Within DFT (r2SCAN), an O vacancy near the interface of amorphous HfO2 on amorphous InGaZnO4 (6.3 Å into the amorphous InGaZnO4 from interface 1, at a site bonded to 2 Ga + 1 In) (remark: one site in one model; one charge is only metastable; the glass itself may hold the carrier; a nearby site is lower; a lower state of another sort isn't counted; includes a wider rearrangement of the stack; not converged with the cell's size; a lower structure may be missing; the same calculation in HSE06 missed its lab check) is found to have a transition level above valence band of amorphous InGaZnO4 (+2/0) of 1.52 eV.
Within HISS, vacant O site near the boundary between non-crystalline SiO2 and non-crystalline InGaZnO4 (model 2) (2-coordinated site (all Si) in amorphous SiO2, 2.9 Å away from interface 1) (remark: one site in one model; includes a wider rearrangement of the stack; the carrier is trapped on other atoms nearby; not converged with the cell's size; the same calculation in HSE06 missed its lab check) is found to have a transition level above valence band of amorphous InGaZnO4 (+2/0) of 2.64 eV.
Within hybrid DFT (HSE06), O vacancy with added S near the amorphous Al2O3/amorphous InGaZnO4 interface (0.2 Å from interface 1 on the amorphous InGaZnO4 side) (remark: one site in one model; one charge is only metastable; the glass itself may hold the carrier; includes a wider rearrangement of the stack; this method missed its lab check) is found to have a transition level above valence band of amorphous InGaZnO4 (+4/+3) of 3.10 eV.